crystal  space group  case  theory  calculated band gap [eV]  lab value
silver gold gallium selenide (AgAuGa2Se4)  I-4, No. 82  -  HISS  1.29  -
In2MnZnF6  Fm-3m  +2% biaxial strain in the (110) plane  HSE06  3.75  -
chalcopyrite CuGaTe2  I-42d  -0.75% uniaxial strain along [001]  r2SCAN  0.72  unstrained CuGaTe2 (chalcopyrite, I-42d): band gap = 1.23 eV
lanthanum yttrium oxide (LaYO3)  P-3m1, No. 164  under 7.5 GPa pressure  GW (G0W0 from r2SCAN)  5.44  -
WTaGe2Si2  Cm  -  HSE12s+SOC  0.00  -
KrCl2  P42/mnm, No. 136  -  GW (G0W0 from r2SCAN)  7.44  -
Mg3ZnO4  Cmmm  at 6 GPa  LDA  3.67  -
Mo-W-Ru-Ni compound Mo2WRu3Ni6  C2/m, No. 12  ε_biax = -1.2% in the (001) plane  HSE06  0.00  -
magnesium carbide (Mg2C3)  Pnnm, No. 58  -3.6% biaxial strain parallel to (001), zero out-of-plane strain  HSE06  2.73  -
rubidium gold fluoride (Rb2AuF)  R-3m, No. 166  -  HSE06  2.38  -
Ga2Al2N3P  Cmm2, No. 35  ε_biax = +1.5% in the (001) plane  HSE06  0.92  -
AgAu2TlTiS4  P-42m, No. 111  -  evGW@r2SCAN  1.95  -
titanium rhodium telluride (Ti6RhTe2)  P-62m, No. 189  -  HSE06  0.00  -
Tl2MgGeS4  I-42m, No. 121  -  evGW0@PBEsol  1.75  -
CoSiN2  P63/mmc, No. 194  -  HSE06  0.00  -
LaMgPd2Zn  I-4m2  on the lattice of SrMgPd2Zn  AM05  0.00  -
K2MgGeCl6  R-3  -  PBEsol  3.26  -
SrSiO3  R3m  on the lattice of SrCO3  GAM  2.73  -
CsTl2InBr4  P2/m  -  HSE06  2.90  -
ordered TiNiCuIn0.5Al0.5  P-4m2, No. 115  fixed Ti2Pt2Cu2InAl cell  HSE06  0.00  -
ordered Mg0.2Cd0.8O  I-4, No. 82  -1.5% axial strain in the [001] direction  HSE06  1.64  -
AlAsO4  P3121  -  DD-r2SCANH  8.83  -
tantalum zirconium carbide (TaZr3C4)  Pm-3m, No. 221  -  r2SCAN  0.00  -
high-temperature tetragonal NbPO5  -  ε_biax = +1.6% in the (100) plane  HSE06  4.96  -